DFT results

Formula & Symmetry & System & Functional & Remark & Result & measured \\
\hline
C2CuN2Se2 & C2/m & - & SOGGA11 & - & magnetization M 0.0 μB per atom & - \\
Ba2ZnBi2 & Ibam & - & PBEsol & - & formation energy from the elements -0.8 eV/atom & - \\
MgHf2Ni4Al & P-3m1 & -0.5% biaxial strain in the (10-10) plane & PBEsol & - & calculated energy gap 0.0 eV & - \\
MgIr2Pb2 & Pmmn & on the lattice of MgIr2Sn2 & r²SCAN+rVV10+SOC & - & electronic density of states near the Fermi level (within about 0.2 eV) 0.403 states/eV per atom & - \\
MgCdZnSe3 & P63mc & - & PBEsol & - & photon energy at which the absorption coefficient reaches 10 μm⁻¹ 2.683 eV; reflectance (589 nm) 23.07 %; index of refraction at 589 nm 2.825; optical extinction coefficient at a wavelength of 589 nm 0.242; index of refraction at 193 nm 2.063; optical extinction coefficient at a wavelength of 193 nm 2.148 & - \\
C4H2N2O4 & P21/c & at 6 GPa & HSE06+D3(BJ) & - & calculated lowest direct band-gap energy E_dir 3.578 eV & - \\
Sr2PdH4 & I4/mmm & - & r2SCAN & - & formation energy from the elements -0.6 eV/atom & - \\
TlAgCdS2 & P2/c & - & r2SCAN & - & average of the 6 shortest interatomic distances from the Tl site 3.347 Å & - \\
Co6PtGe4 & P3m1 & - & SevenNet-0 (machine-learned potential) & - & softest optical mode frequency at q = 0 (negative if unstable) 35.19 cm⁻¹ & - \\
NaIn2GaI4 & P2/m & - & r2SCAN & - & hole conductivity effective mass (directional harmonic mean) 0.263 m_e & - \\
V3PbC & Cmcm & - & PET-OMAD-S (machine-learned potential) & - & atomic volume 14 Å3/atom & - \\
Ba2Sc2O5 & P4/mmm & at 20 GPa & SCAN & - & calculated energy gap 2.0 eV & - \\
Sc4La4Sb3As & Amm2 & - & r2SCAN & - & electronic density of states near the Fermi level (within about 0.4 eV) 0.904 states/eV per atom & - \\
bismuth sesquioxide & P-421c & (001) plane strained biaxially by -1% & MVS & - & calculated lowest direct band-gap energy E_dir 2.317 eV & unstrained Bi2O3 (β, tetragonal, P-421c): band gap 2.58 eV \\
SrLiP & P63/mmc & - & WC & - & second-order elastic constant C33 74.69 GPa; second-order elastic constant C44 42.31 GPa; Hill-averaged Poisson ratio 0.175; polycrystalline longitudinal elastic wave velocity vl 5.653 km/s; polycrystalline shear wave velocity 3.550 km/s; Debye temperature derived from elastic moduli 416.6 K & - \\
elemental silicon & Pm-3m & - & LDA & doubtful & average vF 13.02 10⁵ m/s & - \\